Relaxed structures from a DFT study of interstitial H in amorphous In-Hf oxide (In:Hf = 5:1)

They can include metastable forms and reference structures, such as a clean host or a free molecule. Learned potentials proposed many of the starting structures, and made any amorphous part.

A periodic cell (HHf10In50O95, charge -1), relaxed in r2SCAN:
156
Lattice="12.6233 0 0 0 12.6233 0 0 0 12.6233" pbc="T T T"
O 3.168 0.139 0.127
In 7.135 8.83 0.144
O 11.896 7.185 0.234
O 9.999 5.32 0.324
O 10.912 10.259 0.325
O 2.524 4.204 0.354
O 3.937 10.06 0.413
In 11.624 12.335 0.35
In 7.981 5.833 0.539
O 3.437 7.156 0.452
In 3.257 2.252 0.598
In 10.268 3.034 0.599
O 8.355 10.471 0.635
In 1.398 7.073 0.659
O 1.19 1.798 0.848
Hf 6.318 3.036 0.915
O 5.748 5.142 0.902
O 8.83 7.849 0.986
In 2.186 11.011 1.16
In 7.846 12.415 1.164
In 0.669 3.896 1.289
O 8.368 3.11 1.374
O 1.036 9.138 1.438
O 11.084 1.239 1.699
O 5.874 11.655 1.696
O 6.003 8.113 1.812
O 4.792 1.85 1.884
In 4.602 6.44 2.004
Hf 9.665 9.46 1.956
In 10.838 6.246 2.109
O 0.416 11.751 2.1
O 11.324 4.013 2.236
O 0.936 5.839 2.341
In 4.94 9.858 2.434
O 8.474 5.944 2.705
In 0.588 1.046 2.767
O 11.07 8.233 2.86
O 10.51 11.03 2.937
O 6.424 3.418 2.96
In 12.473 9.894 3.036
O 3.389 11.136 2.953
O 8.273 0.274 3.077
In 4.47 0.364 3.282
O 0.912 3.036 3.354
In 8.353 3.974 3.422
O 8.162 9.449 3.35
O 3.34 7.222 3.539
In 10.247 0.515 3.613
In 7.311 7.527 3.645
O 2.369 0.81 3.932
O 5.671 6.105 4.014
O 3.244 4.325 4.07
O 10.954 5.585 4.205
Hf 1.859 5.99 4.244
O 9.715 2.699 4.325
Hf 11.695 3.644 4.318
O 5.479 9.012 4.317
In 7.864 11.318 4.35
O 11.922 1.341 4.533
In 5.327 3.949 4.585
O 5.851 12.126 4.612
O 0.026 10.794 4.909
O 4.385 2.043 4.992
Hf 2.344 2.712 4.971
O 0.781 7.647 4.972
H 2.312 9.975 5.146
O 0.791 4.474 5.289
Hf 4.568 7.356 5.285
O 7.629 4.213 5.443
In 11.418 7.192 5.397
In 1.898 11.856 5.492
O 9.681 11.964 5.464
O 10.173 8.795 5.623
O 7.391 7.13 5.827
In 5.277 10.547 5.918
O 2.971 6.301 5.958
O 7.385 10.492 6.178
Hf 11.066 10.566 6.17
O 1.389 1.147 6.344
In 8.922 2.743 6.421
O 11.258 3.431 6.363
O 3.797 12.058 6.412
In 5.397 0.965 6.514
O 7.436 1.144 6.584
In 1.693 8.85 6.601
O 4.154 8.942 6.573
O 5.402 4.122 6.731
In 11.829 1.36 6.783
In 8.282 8.776 6.831
O 2.481 3.414 6.945
Hf 6.94 5.421 7.014
O 11.905 6.215 7.185
O 5.178 6.575 7.22
O 11.887 12.007 7.38
In 0.364 4.389 7.462
O 12.259 9.331 7.526
In 8.651 12.283 7.524
O 9.893 1.374 7.713
In 3.669 5.024 7.7
O 2.04 10.73 7.656
O 8.711 4.374 7.839
O 9.601 10.344 7.759
O 5.69 11.571 7.89
O 9.28 7.456 8.125
O 4.162 1.286 8.264
In 2.117 1.801 8.318
O 2.388 7.876 8.274
In 10.326 5.647 8.357
O 0.122 2.389 8.47
In 4.545 8.156 8.527
O 6.726 8.746 8.637
Hf 3.711 11.69 8.588
O 1.821 5.173 8.843
In 0.374 11.088 8.858
In 10.679 8.876 8.996
O 6.852 5.619 9.142
O 1.919 12.495 9.44
O 6.998 2.292 9.626
O 11.687 4.589 9.553
O 4.153 9.967 9.629
In 6.466 10.65 9.576
In 1.157 7.082 9.652
O 8.236 11.909 9.725
O 4.277 4.294 9.764
In 7.922 7.366 9.844
In 8.177 4.037 9.962
O 11.734 7.351 10.015
In 4.943 2.1 10.087
In 11.602 2.595 10.244
O 11.592 10.358 10.244
O 9.452 5.797 10.359
O 4.352 7.102 10.353
O 4.875 12.527 10.357
O 2.401 2.311 10.467
O 9.077 8.978 10.525
In 2.373 4.368 10.843
In 8.178 1.095 10.853
O 9.598 2.684 10.967
In 5.513 5.458 11.095
O 12.094 0.831 11.172
O 1.618 8.504 11.23
In 9.511 10.789 11.291
In 1.536 0.576 11.405
O 0.968 5.825 11.409
Hf 11.353 5.757 11.396
In 3.703 8.678 11.529
O 6.21 10.216 11.558
O 6.922 7.047 11.687
O 7.203 4.264 11.806
O 4.866 2.889 12.021
In 12.514 9.339 12.012
O 11.969 3.788 12.121
O 0.834 11.312 12.127
O 9.479 0.041 12.239
In 5.053 11.887 12.34
O 6.825 1.086 12.529

A periodic cell (HHf10In50O95, charge -1), relaxed in HSE06:
156
Lattice="12.6233 0 0 0 12.6233 0 0 0 12.6233" pbc="T T T"
O 3.148 0.129 0.102
In 7.108 8.816 0.149
O 11.928 7.217 0.21
O 2.521 4.172 0.337
O 10.008 5.379 0.332
O 10.915 10.264 0.304
O 3.893 10.04 0.409
In 11.61 12.351 0.353
O 3.43 7.146 0.452
In 3.251 2.23 0.597
In 10.268 3.08 0.63
In 7.967 5.801 0.559
O 8.349 10.455 0.581
In 1.398 7.085 0.67
O 1.194 1.806 0.887
Hf 6.31 3.042 0.936
O 5.822 5.135 1.023
O 8.79 7.844 0.991
In 7.837 12.383 1.135
In 2.167 11.023 1.165
In 0.684 3.9 1.302
O 8.365 3.3 1.361
O 1.03 9.16 1.446
O 5.885 11.62 1.607
O 11.045 1.257 1.684
O 5.978 8.14 1.814
O 4.763 1.85 1.906
Hf 9.65 9.457 1.919
In 4.613 6.46 1.995
In 10.803 6.257 2.131
O 0.402 11.78 2.093
O 11.341 4.044 2.24
O 0.991 5.832 2.335
In 4.943 9.888 2.441
O 8.492 5.974 2.746
In 0.579 1.056 2.785
O 11.063 8.248 2.81
O 10.502 11.031 2.902
O 3.404 11.176 2.914
O 8.277 0.234 3.043
O 6.451 3.313 3.024
In 12.437 9.928 3.004
In 4.44 0.397 3.322
O 8.156 9.453 3.331
O 0.895 3.036 3.381
In 8.333 4.009 3.446
O 3.36 7.192 3.548
In 10.231 0.513 3.596
In 7.308 7.541 3.645
O 2.342 0.803 3.965
O 5.69 6.095 4.023
O 3.241 4.293 4.084
O 11.002 5.608 4.21
O 9.706 2.725 4.319
Hf 11.687 3.651 4.329
Hf 1.876 5.97 4.256
O 5.468 9.013 4.307
In 7.855 11.305 4.338
O 11.896 1.327 4.524
In 5.307 3.935 4.573
O 5.838 12.083 4.566
O 0.02 10.771 4.892
O 4.375 2.025 5.019
Hf 2.325 2.704 4.999
O 0.806 7.615 5.019
H 2.313 9.998 5.145
O 0.805 4.457 5.316
Hf 4.591 7.344 5.287
In 11.445 7.186 5.436
O 9.664 11.943 5.436
O 7.667 4.238 5.47
In 1.884 11.858 5.524
O 10.183 8.773 5.624
O 7.362 7.158 5.833
In 5.276 10.545 5.913
O 3.007 6.272 5.953
O 7.377 10.481 6.165
Hf 11.057 10.56 6.15
O 1.376 1.14 6.37
In 8.91 2.743 6.418
O 11.27 3.416 6.364
O 3.806 12.061 6.414
In 5.38 0.965 6.542
O 7.408 1.136 6.596
In 1.698 8.855 6.6
O 4.159 8.94 6.564
O 5.406 4.142 6.702
In 11.824 1.362 6.787
In 8.283 8.779 6.838
O 2.487 3.392 6.97
Hf 6.944 5.433 7.011
O 11.885 6.178 7.196
O 5.175 6.574 7.244
O 11.886 12.004 7.353
In 0.36 4.378 7.481
O 12.259 9.334 7.504
In 8.64 12.275 7.504
O 2.035 10.742 7.64
O 9.876 1.352 7.654
In 3.669 5.012 7.684
O 9.601 10.346 7.742
O 8.714 4.364 7.86
O 5.68 11.55 7.896
O 9.286 7.455 8.12
O 4.158 1.279 8.297
In 2.107 1.799 8.341
O 2.378 7.885 8.27
In 10.32 5.64 8.377
O 0.108 2.385 8.485
In 4.538 8.172 8.516
O 6.736 8.748 8.65
Hf 3.711 11.687 8.589
O 1.832 5.173 8.838
In 0.368 11.09 8.825
In 10.702 8.869 8.975
O 6.877 5.636 9.137
O 1.909 12.483 9.439
O 11.687 4.587 9.568
O 4.131 9.967 9.622
In 6.47 10.647 9.576
O 7.013 2.29 9.65
In 1.17 7.075 9.655
O 8.224 11.912 9.717
O 4.278 4.28 9.763
In 7.952 7.382 9.851
In 8.193 4.033 9.978
O 11.746 7.336 9.981
In 4.971 2.087 10.109
O 11.623 10.345 10.219
In 11.623 2.62 10.284
O 4.355 7.119 10.336
O 9.458 5.797 10.361
O 4.904 12.516 10.373
O 2.368 2.311 10.469
O 9.121 8.982 10.49
In 2.384 4.362 10.845
In 8.203 1.095 10.86
O 9.608 2.69 10.977
In 5.558 5.497 10.964
O 12.102 0.859 11.201
O 1.618 8.501 11.229
In 9.53 10.778 11.269
In 1.526 0.566 11.398
O 0.986 5.821 11.401
Hf 11.372 5.779 11.4
In 3.69 8.661 11.529
O 6.165 10.151 11.533
O 6.935 7.045 11.679
O 7.145 4.3 11.772
O 4.866 2.84 12.041
In 12.529 9.354 12.013
O 11.961 3.81 12.146
O 0.817 11.324 12.14
O 9.492 0.008 12.206
In 4.993 11.804 12.317
O 6.937 1.178 12.578

A periodic cell (HHf10In50O95, charge -1), relaxed in r2SCAN:
156
Lattice="12.6233 0 0 0 12.6233 0 0 0 12.6233" pbc="T T T"
O 3.111 0.119 0.197
O 11.886 7.255 0.194
In 7.654 8.999 0.167
In 11.221 12.377 0.176
O 2.286 4.123 0.311
In 10.011 3.119 0.437
O 10.015 5.358 0.378
O 3.42 7.099 0.413
O 3.994 10.111 0.52
In 3.129 2.241 0.643
In 7.909 5.703 0.606
In 1.379 6.943 0.646
O 10.97 10.347 0.742
O 1.063 1.672 0.878
O 5.602 5.141 0.914
Hf 6.188 3.07 0.957
O 9.805 1.126 1.146
In 7.954 12.451 1.105
In 0.472 3.733 1.286
O 9.239 8.004 1.337
O 8.196 3.561 1.366
In 2.244 10.983 1.367
O 1.159 9.015 1.499
O 8.285 10.491 1.533
O 6.209 8.239 1.824
O 5.863 11.905 1.785
O 4.71 1.934 1.89
H 11.725 0.105 2.022
In 10.654 6.492 2.019
In 4.726 6.65 1.979
O 11.224 3.288 2.239
O 0.796 5.705 2.297
Hf 9.924 9.604 2.353
In 5.213 9.981 2.427
O 8.35 6.05 2.708
In 0.61 0.863 2.818
O 6.335 3.424 3.033
O 1.073 11.429 3.061
O 8.271 0.2 3.158
O 11.227 8.096 3.214
O 3.648 11.102 3.221
In 4.661 0.441 3.297
In 10.076 1.084 3.263
O 0.893 2.914 3.42
O 3.263 7.223 3.381
In 0.37 9.376 3.428
In 8.211 4.157 3.517
O 11.14 10.63 3.735
O 2.57 0.961 3.786
In 7.407 7.654 3.77
O 10.854 5.459 3.964
O 5.688 6.247 4.018
O 8.594 9.387 3.962
O 3.215 4.338 4.052
Hf 1.853 5.902 4.125
Hf 11.676 3.609 4.287
O 9.549 2.829 4.381
O 5.744 9.072 4.364
O 11.743 1.239 4.453
In 7.889 11.317 4.462
In 5.28 4.075 4.678
O 5.904 12.19 4.761
O 0.784 7.618 4.851
Hf 2.347 2.705 4.983
In 2.132 11.815 5.018
O 4.409 2.162 5.149
Hf 4.44 7.493 5.147
O 0.707 4.558 5.23
In 11.35 7.081 5.216
O 0.692 10.257 5.429
O 7.42 4.234 5.526
O 9.644 11.935 5.599
O 3.567 9.208 5.75
Hf 11.194 10.663 5.748
O 7.947 7.076 5.834
O 2.937 6.352 5.875
In 5.211 10.538 5.925
O 1.338 1.122 6.167
O 10.616 8.813 6.217
O 11.243 3.314 6.294
O 7.388 10.554 6.362
O 3.68 12.047 6.387
In 8.848 2.754 6.477
In 5.341 0.92 6.561
O 7.367 1.216 6.653
In 11.789 1.213 6.711
In 1.78 8.688 6.669
O 5.175 4.664 6.777
O 5.511 7.291 6.895
O 2.352 3.447 6.978
Hf 6.925 5.661 7.001
O 11.683 6.125 7.039
In 8.288 8.83 6.984
O 11.977 11.781 7.278
In 0.207 4.322 7.431
In 8.592 12.273 7.435
O 9.901 1.335 7.722
In 3.38 5.242 7.737
O 8.617 4.391 7.84
O 2.301 10.415 7.926
O 5.526 11.42 7.903
In 2.02 1.724 8.235
O 0.311 8.767 8.161
O 9.609 10.301 8.185
O 4.064 1.241 8.283
O 2.844 7.477 8.263
O 9.221 7.484 8.312
O 0.033 2.258 8.415
In 10.228 5.64 8.406
In 10.943 8.667 8.619
In 4.808 8.118 8.709
Hf 3.659 11.652 8.667
O 1.543 5.21 8.834
In 0.481 10.899 8.823
O 6.827 8.861 8.853
O 6.79 5.822 9.081
O 7.972 12.06 9.444
O 11.569 4.469 9.493
O 1.806 12.437 9.477
O 6.801 2.332 9.614
In 1.145 7.242 9.591
O 4.094 4.429 9.823
O 4.252 9.933 9.824
In 6.335 10.735 9.765
In 7.971 4.071 9.908
O 11.624 7.154 9.905
In 4.753 2.168 10.1
In 11.411 2.494 10.122
In 7.963 7.393 10.056
O 11.644 10.197 10.234
In 9.56 10.796 10.31
O 2.322 2.246 10.443
O 9.374 5.698 10.433
O 4.847 12.548 10.415
O 4.57 7.237 10.555
In 7.998 1.069 10.791
In 2.164 4.312 10.796
O 9.424 2.647 10.912
O 8.901 9.004 11.035
O 11.972 0.787 11.12
O 1.554 8.621 11.202
In 5.339 5.483 11.299
Hf 11.342 5.734 11.365
O 0.918 5.886 11.368
In 1.414 0.511 11.473
In 3.625 8.723 11.638
O 7.037 4.295 11.747
O 6.549 10.588 11.826
O 9.289 12.223 11.775
O 7.042 7.104 11.951
O 4.732 2.898 12.054
O 11.854 3.753 12.055
In 12.445 9.395 12.216
In 5.049 11.993 12.431
O 0.709 11.392 12.492
O 6.87 1.212 12.601

A periodic cell (HHf10In50O95, charge -1), relaxed in HSE06:
156
Lattice="12.6233 0 0 0 12.6233 0 0 0 12.6233" pbc="T T T"
In 7.667 9.003 0.147
O 3.123 0.115 0.194
O 11.9 7.26 0.195
In 11.221 12.379 0.174
O 2.293 4.087 0.3
In 10.011 3.135 0.447
O 10.015 5.372 0.384
O 3.403 7.115 0.43
O 3.977 10.1 0.493
In 7.909 5.703 0.61
In 3.15 2.226 0.651
In 1.373 6.948 0.652
O 11 10.354 0.74
O 1.097 1.67 0.914
O 5.598 5.15 0.891
Hf 6.192 3.072 0.95
O 9.804 1.137 1.132
In 7.953 12.461 1.116
In 0.49 3.72 1.293
O 9.246 8.017 1.33
O 8.199 3.584 1.372
In 2.242 10.975 1.378
O 1.155 9.024 1.517
O 8.323 10.506 1.463
O 5.871 11.88 1.748
O 6.202 8.237 1.814
O 4.724 1.922 1.905
H 11.729 0.117 2.009
In 10.641 6.515 2.016
In 4.729 6.649 1.967
O 11.238 3.273 2.24
O 0.836 5.686 2.284
Hf 9.928 9.614 2.341
In 5.21 9.965 2.4
O 8.341 6.068 2.712
In 0.609 0.864 2.831
O 6.326 3.457 3.028
O 1.086 11.445 3.086
O 8.311 0.175 3.158
In 10.07 1.144 3.233
O 11.232 8.106 3.206
O 3.651 11.083 3.154
In 4.635 0.392 3.259
O 0.892 2.902 3.443
O 3.286 7.209 3.385
In 0.365 9.397 3.436
In 8.188 4.184 3.521
O 11.141 10.617 3.747
O 2.578 0.953 3.818
In 7.394 7.665 3.779
O 10.881 5.477 3.947
O 8.557 9.407 3.907
O 5.695 6.249 4.023
O 3.212 4.335 4.064
Hf 1.86 5.908 4.124
Hf 11.683 3.619 4.292
O 11.718 1.24 4.444
O 9.531 2.864 4.383
O 5.721 9.071 4.351
In 7.881 11.318 4.469
In 5.27 4.079 4.68
O 5.887 12.181 4.732
O 0.793 7.633 4.844
Hf 2.346 2.712 4.999
In 2.066 11.869 5.083
O 4.395 2.196 5.188
O 0.714 4.574 5.224
In 11.379 7.08 5.213
Hf 4.446 7.489 5.152
O 0.692 10.265 5.439
O 7.402 4.239 5.531
O 9.612 11.888 5.621
O 7.913 7.101 5.85
O 3.585 9.194 5.79
Hf 11.179 10.653 5.754
O 2.937 6.355 5.877
In 5.2 10.541 5.909
O 1.322 1.115 6.187
O 10.626 8.796 6.209
O 11.284 3.308 6.289
O 7.366 10.535 6.353
O 3.675 12.045 6.374
In 5.303 0.916 6.548
In 8.791 2.747 6.462
O 7.319 1.205 6.656
In 11.77 1.224 6.715
In 1.787 8.707 6.68
O 5.159 4.68 6.781
O 5.496 7.285 6.918
O 2.323 3.441 6.996
Hf 6.911 5.666 7.011
O 11.665 6.101 7.032
In 8.263 8.83 7.023
O 11.965 11.79 7.271
In 0.207 4.319 7.436
In 8.559 12.276 7.426
O 9.859 1.333 7.639
In 3.364 5.246 7.726
O 8.614 4.38 7.838
O 2.279 10.438 7.923
O 5.507 11.403 7.897
O 0.312 8.764 8.157
O 9.608 10.275 8.184
O 4.047 1.237 8.293
In 2.001 1.729 8.266
O 2.838 7.476 8.276
O 9.23 7.472 8.313
O 0.011 2.247 8.435
In 10.224 5.623 8.405
In 10.95 8.653 8.606
In 4.799 8.119 8.717
Hf 3.655 11.652 8.674
O 1.549 5.207 8.835
In 0.466 10.91 8.811
O 6.827 8.849 8.857
O 6.805 5.813 9.095
O 7.975 12.053 9.436
O 11.575 4.478 9.503
O 1.795 12.433 9.486
O 6.819 2.324 9.643
In 1.14 7.235 9.592
In 6.334 10.727 9.745
O 4.103 4.43 9.848
O 4.245 9.926 9.813
In 7.989 4.061 9.915
O 11.631 7.159 9.905
In 4.771 2.15 10.103
In 7.981 7.386 10.055
In 11.457 2.524 10.178
O 11.65 10.204 10.223
In 9.566 10.786 10.296
O 2.308 2.251 10.441
O 9.384 5.691 10.424
O 4.843 12.536 10.414
O 4.597 7.249 10.567
In 8.029 1.064 10.796
In 2.186 4.314 10.806
O 9.448 2.646 10.908
O 8.898 9.007 11.017
O 12.005 0.819 11.169
O 1.55 8.606 11.203
In 5.374 5.492 11.27
Hf 11.353 5.745 11.366
O 0.928 5.877 11.369
In 1.434 0.501 11.484
In 3.611 8.707 11.634
O 7.045 4.301 11.743
O 9.324 12.226 11.739
O 6.535 10.562 11.795
O 7.078 7.103 11.951
O 4.749 2.847 12.056
O 11.851 3.765 12.079
In 12.465 9.407 12.216
In 5.031 11.939 12.411
O 0.734 11.387 12.495
O 6.926 1.234 12.61

A periodic cell (HHf10In50O95, charge -1), relaxed in r2SCAN:
156
Lattice="12.6233 0 0 0 12.6233 0 0 0 12.6233" pbc="T T T"
O 6.891 1.192 0.014
O 2.985 0.186 0.149
O 11.825 7.214 0.091
In 11.399 12.251 0.143
O 2.386 4.228 0.16
In 7.461 9.035 0.188
O 3.468 6.994 0.303
In 10.12 2.98 0.445
O 10.026 5.31 0.396
O 3.86 10.113 0.407
In 3.198 2.333 0.503
In 1.389 6.954 0.517
O 10.87 10.233 0.509
In 7.969 5.806 0.63
O 1.096 1.885 0.693
Hf 6.297 3.096 0.966
In 0.502 3.886 1.047
O 5.684 5.147 1.033
In 1.944 10.942 1.012
In 8.147 12.49 1.031
O 9.073 7.948 1.234
O 10.173 0.936 1.318
O 8.314 3.409 1.377
O 1.078 8.937 1.388
O 8.191 10.518 1.522
O 4.727 2.047 1.817
O 6.042 8.3 1.827
O 0.192 11.957 1.787
In 10.661 6.568 1.95
O 5.492 11.859 1.931
In 4.67 6.649 1.983
O 11.394 3.352 2.137
O 0.844 5.677 2.181
Hf 9.889 9.587 2.223
In 4.794 9.954 2.473
In 0.936 0.982 2.589
O 8.264 6.003 2.748
O 2.822 10.628 2.954
O 8.088 0.287 3.083
O 6.453 3.321 3.091
O 11.04 8.191 3.203
O 3.191 7.253 3.32
In 4.88 0.723 3.382
In 10.074 0.627 3.469
O 0.896 2.802 3.525
In 8.386 4.035 3.461
In 1.366 9.082 3.502
O 10.567 11.069 3.461
O 2.697 0.839 3.723
In 7.271 7.652 3.74
O 10.838 5.456 3.869
O 8.499 9.319 3.912
O 3.233 4.236 3.963
Hf 11.69 3.666 4.136
Hf 1.849 5.828 4.098
O 5.548 6.273 4.089
O 9.793 2.619 4.241
O 5.511 9.148 4.336
In 7.789 11.255 4.308
H 12.46 12.405 4.343
O 12.002 0.656 4.432
In 5.268 4.14 4.537
O 0.657 7.401 4.561
O 0.5 10.739 4.718
O 5.928 12.184 4.703
Hf 2.412 2.616 4.984
O 4.496 2.101 5.099
In 11.313 7.152 5.094
O 2.739 9.017 5.131
O 0.707 4.514 5.221
Hf 4.334 7.626 5.247
In 2.496 11.655 5.172
Hf 11.208 10.742 5.414
O 7.855 4.297 5.475
O 9.655 12.133 5.552
O 2.901 6.265 5.824
O 7.629 7.183 5.923
In 5.18 10.781 6.038
O 10.721 8.938 6.121
O 1.488 1.094 6.206
O 11.324 3.112 6.161
O 7.399 10.671 6.34
In 9.138 2.784 6.466
In 11.952 1.11 6.743
O 7.593 1.352 6.653
O 5.517 4.024 6.74
In 5.648 1.87 6.885
O 2.561 3.437 6.898
O 11.582 6.08 6.882
O 4.546 8.969 6.878
Hf 7.019 5.495 6.966
O 5.179 6.509 7.011
In 8.203 8.908 7.003
In 2.248 8.863 7.078
O 11.973 11.659 7.124
In 0.163 4.332 7.355
In 8.646 12.276 7.414
In 3.497 5.222 7.656
O 2.388 10.83 7.756
O 8.711 4.325 7.9
O 10.106 1.331 7.964
O 5.429 11.579 8
O 4.15 1.289 8.243
In 2.116 1.79 8.202
O 0.458 8.896 8.156
O 9.52 10.344 8.178
O 9.263 7.579 8.261
O 0.132 2.3 8.351
In 10.232 5.737 8.397
In 11.009 8.768 8.404
O 2.864 7.431 8.463
In 4.956 7.914 8.636
O 1.548 5.162 8.705
O 6.853 8.829 8.794
In 0.496 11.01 8.797
O 6.92 5.832 9.016
Hf 3.762 11.754 9.027
O 11.478 4.391 9.384
O 7.922 12.083 9.421
O 1.788 12.563 9.437
O 6.749 2.38 9.513
In 1.075 7.168 9.539
In 6.397 10.638 9.748
In 11.16 2.334 9.797
O 4.132 4.499 9.753
O 11.592 7.146 9.76
In 7.977 4.106 9.943
O 4.229 10.001 9.923
In 4.729 2.299 10.115
In 7.998 7.413 10.061
O 11.572 10.161 10.067
In 9.55 10.83 10.314
O 2.442 2.302 10.403
O 9.373 5.751 10.44
O 4.766 0.119 10.569
O 4.729 7.259 10.553
In 2.162 4.356 10.659
In 7.898 1.075 10.755
O 9.349 2.626 10.92
O 8.685 9.13 11.02
O 11.917 0.852 11.066
O 1.539 8.45 11.21
Hf 11.289 5.663 11.315
O 0.838 5.825 11.284
In 1.352 0.644 11.392
In 5.29 5.49 11.459
In 3.628 8.676 11.564
O 7.089 4.342 11.804
O 6.472 10.683 11.821
O 9.31 12.313 11.755
O 7.011 7.105 11.939
O 0.728 11.222 11.896
O 4.838 3.072 12.032
O 11.812 3.757 11.967
In 12.338 9.266 12.008
In 4.954 11.987 12.527

A periodic cell (HHf10In50O95, charge -1), relaxed in HSE06:
156
Lattice="12.6233 0 0 0 12.6233 0 0 0 12.6233" pbc="T T T"
O 6.967 1.23 0.037
O 2.983 0.188 0.148
O 2.414 4.212 0.125
O 11.838 7.229 0.077
In 11.407 12.259 0.136
In 7.46 9.041 0.172
O 3.452 7.023 0.301
O 10.034 5.337 0.398
O 3.821 10.101 0.407
In 3.237 2.332 0.514
In 10.132 3.001 0.468
In 1.386 6.973 0.511
O 10.89 10.247 0.512
In 7.978 5.825 0.638
O 1.151 1.912 0.717
Hf 6.318 3.11 0.974
In 0.525 3.901 0.999
O 5.643 5.151 1.023
In 1.922 10.935 1.022
In 8.186 12.507 1.026
O 9.081 7.963 1.211
O 10.181 0.942 1.311
O 8.334 3.466 1.388
O 1.067 8.938 1.397
O 8.204 10.535 1.452
O 6.022 8.311 1.821
O 0.202 11.996 1.776
O 4.748 2.074 1.856
In 10.664 6.603 1.929
O 5.437 11.849 1.91
In 4.658 6.667 1.97
O 11.454 3.336 2.119
O 0.884 5.658 2.146
Hf 9.865 9.601 2.216
In 4.789 9.947 2.467
In 0.941 1.006 2.586
O 8.222 6.042 2.744
O 2.813 10.582 2.95
O 8.113 0.254 3.078
O 6.492 3.364 3.11
O 11.002 8.197 3.203
O 3.182 7.225 3.322
In 4.863 0.689 3.371
In 10.086 0.622 3.461
In 8.412 4.087 3.477
In 1.356 9.043 3.503
O 10.562 11.069 3.459
O 0.87 2.75 3.613
O 2.687 0.799 3.721
In 7.238 7.67 3.749
O 10.844 5.459 3.817
O 8.446 9.347 3.862
O 3.2 4.203 3.964
Hf 11.679 3.66 4.132
Hf 1.832 5.8 4.094
O 5.529 6.264 4.082
O 9.813 2.61 4.198
O 5.466 9.13 4.328
In 7.806 11.276 4.354
H 12.488 12.395 4.357
O 11.971 0.599 4.491
In 5.216 4.129 4.483
O 0.624 7.368 4.508
O 0.513 10.722 4.692
O 5.922 12.161 4.696
Hf 2.415 2.568 5.021
O 4.49 2.063 5.076
In 11.297 7.144 5.077
In 2.541 11.55 5.076
O 0.677 4.524 5.247
Hf 4.315 7.596 5.242
O 2.706 8.975 5.156
Hf 11.223 10.755 5.404
O 8.101 4.403 5.503
O 9.621 12.089 5.563
O 2.868 6.26 5.816
O 7.559 7.222 5.939
In 5.172 10.754 6.043
O 10.761 8.944 6.108
O 11.305 3.094 6.161
O 1.473 1.15 6.252
O 7.379 10.659 6.359
In 9.152 2.794 6.491
O 5.681 3.963 6.593
O 7.607 1.359 6.679
In 11.969 1.117 6.764
In 5.646 1.84 6.834
O 2.657 3.438 6.906
O 11.511 6.063 6.863
O 4.558 8.918 6.886
Hf 7.048 5.472 6.952
O 5.141 6.417 7.022
In 8.158 8.911 7.047
In 2.28 8.867 7.118
O 11.982 11.664 7.123
In 0.095 4.343 7.359
In 8.657 12.279 7.431
In 3.414 5.263 7.663
O 2.386 10.799 7.822
O 10.122 1.323 7.973
O 8.696 4.309 7.953
O 5.399 11.557 7.999
O 4.172 1.31 8.241
In 2.126 1.828 8.218
O 0.462 8.881 8.156
O 9.514 10.34 8.182
O 9.261 7.595 8.262
O 0.133 2.332 8.361
In 10.197 5.745 8.406
In 11.013 8.773 8.377
O 2.863 7.408 8.483
In 4.991 7.829 8.623
O 1.505 5.153 8.695
O 6.832 8.828 8.818
In 0.494 11.007 8.787
O 6.928 5.861 9.002
Hf 3.747 11.773 9.038
O 11.446 4.398 9.38
O 7.91 12.079 9.428
O 1.769 12.58 9.431
In 1.058 7.171 9.543
O 6.767 2.391 9.57
O 11.585 7.146 9.743
In 6.368 10.643 9.74
In 11.169 2.344 9.814
O 4.129 4.518 9.776
In 7.975 4.115 9.972
O 4.208 10.045 9.966
In 4.746 2.3 10.118
In 7.999 7.417 10.07
O 11.573 10.168 10.052
In 9.542 10.818 10.307
O 2.45 2.31 10.387
O 9.366 5.767 10.446
O 4.764 0.131 10.579
O 4.741 7.276 10.562
In 2.172 4.36 10.653
In 7.923 1.077 10.763
O 9.365 2.632 10.934
O 8.682 9.131 11.013
O 11.95 0.898 11.105
O 1.525 8.452 11.205
Hf 11.288 5.677 11.307
O 0.843 5.823 11.276
In 1.373 0.649 11.395
In 5.288 5.509 11.473
In 3.611 8.684 11.545
O 9.338 12.312 11.729
O 7.083 4.377 11.818
O 6.445 10.662 11.803
O 7.021 7.114 11.949
O 0.726 11.231 11.905
O 4.87 3.028 12.04
O 11.805 3.778 11.969
In 12.335 9.283 11.999
In 4.916 11.932 12.506
